{"compound": "reaction Ru(CH3C(CH)CHC(CH2)CH3)(EtCp)* → Ru(EtCp)* + CH3C(CH)CHC(CH2)CH3* on Ru(0001)", "method": "rev-vdW-DF2", "remark": "this method missed its lab check; the barrier may be far too high, as the path may not begin at the reactant's lowest pose", "ETS − EIS, with the adsorbed reactant as initial state [eV]": 0.37}
{"compound": "the reaction SiI2OC(CH3)(CHC(CH3)(O))* → SiIOC(CH3)(CHC(CH3)(O))* + I* on Si-terminated MnP-type RhSi(011) (axes b < a < c)", "method": "rev-vdW-DF2", "remark": "this method missed its lab check; the barrier may be too low, as DFT didn't follow the whole path", "ETS − EIS, with the adsorbed reactant as initial state [eV]": 0.37}
{"compound": "the reaction CoH(PF3)4* → Co(PF3)4* + H* on Al/Co-terminated CoAl(110) precovered with 1.9 PF3 per nm²", "system": "1.6 nm² cell", "method": "rev-vdW-DF2", "remark": "this method missed its lab check on clean surfaces' barriers; the program warned about an electronic state", "ETS − EIS, with the adsorbed reactant as initial state [eV]": 0.42, "apparent activation energy relative to the gas-phase reactant [eV]": -0.27, "ETS(covered) − ETS(clean), both relative to the gas phase [eV]": -0.04}
{"compound": "reaction Ir(MeCp)(cod)* → Ir(MeCp)* + cod* on Ir(111)", "system": "cod: 1,5-cyclooctadiene", "method": "RPBE//rev-vdW-DF2", "remark": "DFT didn't follow the whole path; the reactant is unbound in this method, so this means little", "ETS − EIS, with the adsorbed reactant as initial state [eV]": 2.18}
{"compound": "elementary step cyclo[CH(SiH3)CHCHCHCH]* → c-C5H5* + SiH3* on the nickel-terminated δ-Ni2Si(100) surface (cell with b < a < c)", "method": "RPBE//rev-vdW-DF2", "remark": "it probably has a faster way to split", "ETS − EIS, with the adsorbed reactant as initial state [eV]": 1.10, "apparent activation energy relative to the gas-phase reactant [eV]": -0.48}
{"compound": "AlHF* → AlF* + H* on Al/Ni-terminated NiAl(110)", "method": "r2SCAN+rVV10//rev-vdW-DF2", "remark": "the same calculation in rev-vdW-DF2 missed its lab check", "ETS − EIS, with the adsorbed reactant as initial state [eV]": 0.06}
{"compound": "elementary step CH3CH(CH)NC(CH3)NCH(CH3)CH3* + * → CH3CH(CH)NC(CH3)NCH(CH2)CH3* + H* on Co(0001)", "method": "rev-vdW-DF2", "remark": "this method missed its lab check", "ETS − EIS, with the adsorbed reactant as initial state [eV]": 0.74}
{"compound": "*HCN → *CN + *H on NbSi2(10-12) (Si-terminated)", "method": "r2SCAN+rVV10//rev-vdW-DF2", "remark": "the same calculation in rev-vdW-DF2 missed its lab check; the surface itself rearranges; the barrier may be far too high, as the path may not begin at the reactant's lowest pose", "ETS − EIS, with the adsorbed reactant as initial state [eV]": 1.19, "apparent activation energy relative to the gas-phase reactant [eV]": -1.12}
{"compound": "*SiCl3I → *SiCl2I + *Cl on Mo3Si(110) (Si-terminated)", "method": "rev-vdW-DF2", "remark": "this method missed its lab check; an adsorbed state has a lower form, perhaps behind a barrier; DFT didn't follow the whole path", "ETS − EIS, with the adsorbed reactant as initial state [eV]": 0.09}
{"compound": "BHN(CH3)2* → N(CH3)2* + BH* on Mo(110)", "method": "rev-vdW-DF2", "remark": "this method missed its lab check", "ETS − EIS, with the adsorbed reactant as initial state [eV]": 1.36}
{"compound": "*SiH3F → *SiH2F + *H on CoSi2(111) (Si-terminated)", "method": "RPBE//rev-vdW-DF2", "ETS − EIS, with the adsorbed reactant as initial state [eV]": 0.57, "apparent activation energy relative to the gas-phase reactant [eV]": 0.66}
{"compound": "elementary step SiH3F* + * → SiH2F* + H* on W(110)", "method": "RPBE//rev-vdW-DF2", "remark": "it probably has a faster way to split", "ETS − EIS, with the adsorbed reactant as initial state [eV]": 0.05, "apparent activation energy relative to the gas-phase reactant [eV]": -2.08}
{"compound": "hfac ligand loss from Rh(hfac)(CO)2* to give Rh(CO)2* and hfac* on Rh(111)", "system": "hfac: hexafluoroacetylacetonate", "method": "r2SCAN+rVV10//rev-vdW-DF2", "remark": "the same calculation in rev-vdW-DF2 missed its lab check; the slab's lower magnetic state isn't used", "ETS − EIS, with the adsorbed reactant as initial state [eV]": 0.89, "apparent activation energy relative to the gas-phase reactant [eV]": -3.37}
{"compound": "the reaction Mo(N(CH3)2)* → Mo(CH3NCH2)* + H* on Si-terminated Mo5Si3(110)", "method": "RPBE//rev-vdW-DF2", "remark": "the barrier may be too low, as DFT didn't follow the whole path", "ETS − EIS, with the adsorbed reactant as initial state [eV]": 0.92}
{"compound": "the reaction CHNH2* → CHNH* + H* on Si-terminated TiSi(210) (axes b < c < a)", "method": "rev-vdW-DF2", "remark": "this method missed its lab check", "ETS − EIS, with the adsorbed reactant as initial state [eV]": 1.25}
{"compound": "cleavage of CH2CNCH2* into CH2CN* and CH2* on IrSi(011) terminated by Si (axis convention b < a < c)", "method": "r2SCAN+rVV10//rev-vdW-DF2", "remark": "the same calculation in rev-vdW-DF2 missed its lab check", "ETS − EIS, with the adsorbed reactant as initial state [eV]": 0.89}
{"compound": "the reaction Ti(Cp)* → Ti* + (Cp)* on Si/Ti-terminated C54-TiSi2(131) (axes a < b < c)", "method": "r2SCAN+rVV10//rev-vdW-DF2", "remark": "the same calculation in rev-vdW-DF2 missed its lab check; a much lower path may exist", "ETS − EIS, with the adsorbed reactant as initial state [eV]": 1.93}
{"compound": "*AlH(CH3)Br → *AlH(CH3) + *Br on Al3Ti(110) (Al-terminated)", "method": "rev-vdW-DF2", "remark": "this method missed its lab check; the top lies below the separated reactants or products", "ETS − EIS, with the adsorbed reactant as initial state [eV]": 0.11, "apparent activation energy relative to the gas-phase reactant [eV]": -1.73}
{"compound": "dissociation of adsorbed SiN into adsorbed N and Si on the Si-terminated PtSi(011) surface (lattice parameters b < a < c)", "method": "r2SCAN+rVV10//rev-vdW-DF2", "remark": "the same calculation in rev-vdW-DF2 missed its lab check; the surface itself rearranges", "ETS − EIS, with the adsorbed reactant as initial state [eV]": 1.51}
{"compound": "dissociation of TaBr2* into TaBr* and Br* on N-terminated ε-TaN(10-11)", "method": "r2SCAN+rVV10//rev-vdW-DF2", "remark": "the same calculation in rev-vdW-DF2 missed its lab check; the top lies below the separated reactants or products", "ETS − EIS, with the adsorbed reactant as initial state [eV]": -0.01}
{"compound": "reaction CHCHC* → CHC* + CH* on Ru/Si-terminated CsCl-type RuSi(110)", "method": "RPBE//rev-vdW-DF2", "ETS − EIS, with the adsorbed reactant as initial state [eV]": 1.64}
{"compound": "elementary step CH3O* + * → HCHO* + H* on Pt(111)", "method": "RPBE//rev-vdW-DF2", "ETS − EIS, with the adsorbed reactant as initial state [eV]": 0.12}
{"compound": "the reaction CH3CH(CH2)CH3* → CH3C(CH2)CH3* + H* on Al-terminated θ-CuAl2(001)", "method": "optB88-vdW//rev-vdW-DF2", "remark": "the same calculation in rev-vdW-DF2 missed its lab check", "ETS − EIS, with the adsorbed reactant as initial state [eV]": 0.90}
{"compound": "the reaction Al(N(CH3)2)2* → Al(N(CH3)2)* + N(CH3)2* on Al-terminated γ-TiAl(110)", "method": "rev-vdW-DF2", "remark": "this method missed its lab check", "ETS − EIS, with the adsorbed reactant as initial state [eV]": 1.17}
{"compound": "the reaction Ti(NH2)F4* → TiF4* + NH2* on N/Ti-terminated TiN(100)", "method": "optB88-vdW//rev-vdW-DF2", "remark": "the same calculation in rev-vdW-DF2 missed its lab check", "ETS − EIS, with the adsorbed reactant as initial state [eV]": 1.24}
{"compound": "the reaction cyclo[C(CCH)CCHCHCH]* → cyclo[C(CC)CCHCHCH]* + H* on Al/Ir-terminated IrAl(110)", "method": "RPBE//rev-vdW-DF2", "ETS − EIS, with the adsorbed reactant as initial state [eV]": 1.53}
{"compound": "Al(C2H5)Cl2* → Al(C2H5)Cl* + Cl* on Al/Sc-terminated Al3Sc(111)", "method": "r2SCAN+rVV10//rev-vdW-DF2", "remark": "the same calculation in rev-vdW-DF2 missed its lab check", "ETS − EIS, with the adsorbed reactant as initial state [eV]": 0.10, "apparent activation energy relative to the gas-phase reactant [eV]": -1.77}
{"compound": "reaction Ta(CH3C(CH2)(CH3)N)(N(CH3)2)3* → Ta(N(CH3)2)3* + CH3C(CH2)(CH3)N* on Al-terminated Al3Ta(110)", "method": "RPBE//rev-vdW-DF2", "ETS − EIS, with the adsorbed reactant as initial state [eV]": 2.13}
{"compound": "surface reaction SiBr2Cl(a) → SiBr2(a) + Cl(a) on the Si termination of hexagonal MoSi2(10-11)", "method": "RPBE//rev-vdW-DF2", "remark": "the surface itself rearranges", "ETS − EIS, with the adsorbed reactant as initial state [eV]": 0.31}
{"compound": "reaction AlCpCl2* → AlCl2* + (Cp)* on Al-terminated RuAl(100)", "method": "optB88-vdW//rev-vdW-DF2", "remark": "the same calculation in rev-vdW-DF2 missed its lab check; the saddle has no imaginary mode on a rigid slab; close to its periodic image, so may depend on the cell's size; the saddle is mainly another motion than the bond's breaking", "ETS − EIS, with the adsorbed reactant as initial state [eV]": 0.75, "apparent activation energy relative to the gas-phase reactant [eV]": -1.83}
{"compound": "B2(a) → 2 B(a) on WSi2(112) (tetragonal, Si termination)", "method": "rev-vdW-DF2", "remark": "this method missed its lab check; the surface itself rearranges; the barrier may be too low, as DFT didn't follow the whole path", "ETS − EIS, with the adsorbed reactant as initial state [eV]": 1.64}
{"compound": "the reaction Ni(CH3C(O)CHC(CH2)O)(acac)* → Ni(acac)* + CH3C(O)CHC(CH2)O* on Si-terminated NiSi2(111)", "system": "acac: acetylacetonate", "method": "RPBE//rev-vdW-DF2", "remark": "the barrier may be too low, as DFT didn't follow the whole path; the barrier may be far too high, as the path may not begin at the reactant's lowest pose", "ETS − EIS, with the adsorbed reactant as initial state [eV]": 0.37}